We ran r2SCAN on RbMgAlF6 (Imma) and found that its incompressibility is 64 GPa.
We ran r2SCAN on Ta2Ru5IrB (No. 129) and found that its incompressibility is 309 GPa.
We ran r2SCAN on CaGdAlO4 (No. 107) and found that its incompressibility is 179 GPa.
When Rb3Hg4F12 (Im-3m) is calculated with r2SCAN, the incompressibility is 63 GPa.
We ran r2SCAN on Ca2Rh2In (P4/mbm) and found that its incompressibility is 79 GPa.
We ran r2SCAN on Mn2NiCuAs2 (No. 31) and found that its incompressibility is 104 GPa.
We ran PBE on Gd2Pt17 (No. 187) and found that its incompressibility is 195 GPa.
We ran r2SCAN on CuAlSnS4 (No. 82) and found that its incompressibility is 46 GPa.
When LaLuAl2O6 (Pmn21) is calculated with r2SCAN, the incompressibility is 204 GPa.
When BiGa(BO3)2 (R-3) is calculated with r2SCAN, the incompressibility is 168 GPa.
We ran r2SCAN on CeOsIr (No. 74) and found that its incompressibility is 212 GPa.
When LaNbO4 (I41/a) is calculated with PBE, the incompressibility is 110 GPa. As measured, LaNbO4 (C2/c) has a bulk modulus of 111 GPa.
We ran r2SCAN on KSb(PO4)2 (C2/m) and found that its incompressibility is 42 GPa.
When LiEuCdIn (No. 216) is calculated with r2SCAN, the incompressibility is 42 GPa.
When Ni2BeGaGe (No. 156) is calculated with r2SCAN, the incompressibility is 153 GPa.
When BaLaTa2N5 (P4/mmm) is calculated with r2SCAN, the incompressibility is 187 GPa.